formula  space group  system  method  formation energy [eV/atom]
CuSc3O6  #2  -  r2SCAN  -3.01
PdScAlTe5  #156  -  r²SCAN+rVV10  -0.73
Ti3NbC4  Cmmm  -  r2SCAN  -0.92
Ni3MoO6  #12  -  r²SCAN+U  -1.45
Zr3Ti2Mn3  #5  spin-restricted  r2SCAN  0.08
Al3B  #147  spin-restricted  r2SCAN  0.12
CoRh3O6  #166  -  r²SCAN+U  -1.07
Cr2ZnGe  P4/mmm  -  r2SCAN  0.01
BaAcGe3  #122  -  r2SCAN  -0.72
CaAg2HfO4  #134  -  r2SCAN  -2.06
Cu2MnSnO4  P2/m  -  r²SCAN+U  -1.44
LaTi4Pd2  #59  -  r2SCAN  -0.39
Cu4WO5  #111  -  r2SCAN  -1.19
Ti2Co3Si  P63/mmc  -  r2SCAN  -0.50
Gd2IrO5  C2/m  -  r²SCAN+rVV10  -2.71
Ag2MgO2  P-1  -  r²SCAN+rVV10  -1.25